First-principles data

Crystal	Symmetry	System	Method	Remark	Net spin on the atom (in its Voronoi cell) [electrons]
monoclinic HfO2	P2_1/c, monoclinic	(F_O–Sr_Hf) defect complex, charge 0, spin 1/2, on the O site with 3 Hf at a mean 2.08 Å, about C1 symmetry, nucleus: F with 2 Hf at 2.07 to 2.20 Å and 1 Sr at 2.30 Å, part of the defect, 3.09 Å from the atom with the most spin	PBEsol on HSE06 geometries	this charge is never the stable one	0.000
bixbyite In2O3	Ia-3, cubic	(Ga_In–Ga_In) defect complex, charge +1, spin 1/2, on the In site with 6 O at a mean 2.18 Å and the In site with 6 O at a mean 2.19 Å, about C1 symmetry, nucleus: In with 6 O at 2.13 to 2.27 Å, 4.78 Å from the atom with the most spin	PBEsol on HSE06 geometries	-	0.002